DFT results

DFT (r2SCAN) run on amorphous InGaZnO₄ quenched at 3 K/ps, In atom (bonded to 5 O; 2.51 Å from the defect) at an O vacancy holding two H (charge 0; as two H on metals; the missing O was bonded to 1 In, 1 Ga and 2 Zn; nearest metals Ga at 1.9 Å, Zn at 2.2 Å, In at 2.4 Å, Zn at 2.5 Å and Ga at 3.5 Å) (remark: not checked against measurements; a learned potential made the glass; with the core hole its sign may differ) finished: initial-state In 1s binding-energy shift (relative to its element's mean in the defect-free film) = 0.52 eV, initial-state In 1s binding-energy shift (relative to the same atom without the defect) = 0.01 eV